| Formula | Symmetry | Case | Functional | Remark | Result |
|---|---|---|---|---|---|
| LiVSe<sub>3</sub> | Cm | - | PBEsol | without LO-TO splitting | highest phonon wavenumber at q = 0 (without LO–TO splitting) 411 cm⁻¹ |
| Zn<sub>6</sub>S<sub>5</sub>O | Pm | - | PBEsol+D3(BJ) | - | computed smallest valence-to-conduction band gap at the same k-point 0.874 eV |
| InGa<sub>2</sub>Al<sub>2</sub>As<sub>5</sub> | I-4m2 | -3% axial strain in the [110] direction | r2SCAN | - | volume 23.6 Å³/atom |
| Pd<sub>2</sub>Cl<sub>5</sub>F<sub>3</sub> | Cm | -3.6% (001) biaxial strain, out-of-plane dimension fixed | PBEsol | - | lowest zone-centre optic mode frequency (negative when imaginary) 41.65 cm⁻¹ |
| IrRhAl<sub>2</sub> | Fm-3m | - | r2SCAN | - | E<sub>f</sub> -1.11 eV atom⁻¹ |
| Rb<sub>2</sub>K<sub>3</sub>AgO<sub>2</sub>Te | Pmm2 | - | PBEsol | without LO-TO splitting | highest phonon wavenumber at q = 0 (without LO–TO splitting) 538 cm⁻¹ |
| C<sub>2</sub>Cl<sub>4</sub>S<sub>2</sub> | P2<sub>1</sub>/c | - | PET-OMat-S+D3(BJ) (machine-learned potential) | - | volume 22.3 Å³/atom |
| Sn<sub>2</sub>SeS<sub>3</sub> | R-3m | - | PET-OMAD-S (machine-learned potential) | - | volume 23.7 Å³/atom |
| MgAlGaSnAs<sub>4</sub> | I-4 | pressurized to 2 GPa | N12 | - | lowest zone-centre optic mode frequency (negative when imaginary) 70.90 cm⁻¹ |
| SrLaCu | Cmcm | - | r2SCAN | - | E<sub>f</sub> -0.07 eV atom⁻¹ |
| NaBiSn<sub>2</sub>O<sub>6</sub> | R3 | - | HSE06 | - | computed E<sub>g</sub> 3.30 eV |
| CuPt | P4/mmm | - | LDA | without LO-TO splitting | highest phonon wavenumber at q = 0 (without LO–TO splitting) 247 cm⁻¹ |
| CuAu2AgIn | P3m1 | - | PET-OMat-S (machine-learned potential) | - | lowest zone-centre optic mode frequency (negative when imaginary) 42.80 cm⁻¹ |
| PtRhCu<sub>2</sub> | Cmmm | constrained to the PtAgCu<sub>2</sub> lattice | optB86b-vdW | - | magnetic moment per atom 0.00 μ_B/atom |
| Ir<sub>5</sub>Ni | P4/mmm | -1% biaxial strain parallel to (110) | HSE12 | - | volume 13.2 Å³/atom |
| SnGe<sub>3</sub>O<sub>4</sub> | Pm | - | HSE06 | - | computed smallest valence-to-conduction band gap at the same k-point 2.281 eV |
| Na2HgBrCl3 | Amm2 | - | LDA | - | volume 24.1 Å³/atom |
| VAl | Cm | - | PBEsol | - | ρ(300 K) 84.1 uOhm cm |
| TaNb<sub>2</sub>C<sub>2</sub> | Immm | - | PET-MAD-S 1.6 (machine-learned potential) | - | incompressibility 205 GPa |
| Ca2TiSnO6 | Fm-3m | - | rigid-ion Morse (force field) | - | ν<sub>H</sub> 0.261; longitudinal wave velocity of the polycrystalline aggregate 7.941 km/s; polycrystalline transverse sound velocity 4.519 km/s; elastic Debye temperature θ<sub>D</sub> 650.8 K |
| GaAlBP3 | Imm2 | - | MN15-L | - | effective mass of electrons 0.36 m₀ |
| MgBeZn<sub>4</sub>Te<sub>6</sub> | P3m1 | - | r2SCAN | - | lowest zone-centre optic mode frequency (negative when imaginary) 25.49 cm⁻¹; directionally averaged lattice thermal conductivity κ<sub>L</sub> at room temperature 10.69 W/mK; κ<sub>L</sub> perpendicular to c at room temperature 12.08 W/mK; Tr(κ<sub>L</sub>)/3 at room temperature with zero isotopic mass variance 11.05 W/mK |
| TiMo<sub>2</sub>Pt | P4<sub>2</sub>/mmc | - | EAM (force field) | - | volume 16.4 Å³/atom |
| Nb<sub>4</sub>Ru | Fmmm | - | PBEsol | - | lowest zone-centre optic mode frequency (negative when imaginary) 82.28 cm⁻¹ |